Simulation summary

1. monoclinic ZrO2, La-for-Zr substitution adjacent to a Ge-for-Zr substitution, charge 0, spin 1/2, about C1 symmetry, nucleus: Zr with 7 O at 2.02 to 2.37 Å, 2.13 Å from the atom with the most spin: r2SCAN on HSE06 geometries (remark: a lower, rearranged state exists) quadrupole coupling eQVzz/h of ⁹¹Zr -41.6 MHz, net spin on the atom (in its Voronoi cell) -0.016 electrons